Calculated properties

Task: estimate the rev-vdW-DF2 result for a bilayer of HfSSe (Se-Hf-S from the bottom) on GaSe midway between AbbA BaC and AbbA CbA stacking (site letters run upward, cations lowercase and anions uppercase, layers constrained to equal in-plane lattice constants) (remark: not checked against measurements; sensitive to the choice of valence shells).
Answer: relative stacking energy (AbbA BaC set to zero) 6.93 meV per unit cell and van der Waals gap (distance between facing atomic planes) 3.259 Å

Task: estimate the HSE06-D3(BJ) on r2SCAN+rVV10 geometries result for a bilayer of PtSSe (S-Pt-Se from the bottom) on GaS in AbbA AcB stacking (sites lettered from the bottom, anions in capitals, strained to a common lattice) (remark: not checked against measurements; sensitive to the layer spacing, which this method didn't relax).
Answer: relative stacking energy (AbbA BaC set to zero) 113.55 meV per unit cell

Task: estimate the r2SCAN+rVV10 result for a bilayer of ZrSSe (Se-Zr-S from the bottom) on GaSe with its upper layer shifted 1/6 of the cell's long diagonal from AbbA AcB stacking (stacking written bottom first, anion sites capitalized, strained to a common cell, AbbA BaC stacking sits at 1/3) (remark: not checked against measurements).
Answer: relative stacking energy (AbbA BaC set to zero) 36.85 meV per unit cell, van der Waals gap (distance between facing atomic planes) 3.565 Å and potential step (top vacuum minus bottom vacuum) -30.9 mV

Q: What does DFT (LDA) give for a bilayer of SnSSe (S-Sn-Se from the bottom) on GaSe in AbbA AcB stacking (sites lettered from the bottom, anions in capitals, strained to a common lattice) (remark: not checked against measurements)?
A: The relative stacking energy (AbbA BaC set to zero) is 69.78 meV per unit cell, the van der Waals gap (distance between facing atomic planes) is 3.727 Å and the potential step (top vacuum minus bottom vacuum) is 259.6 mV.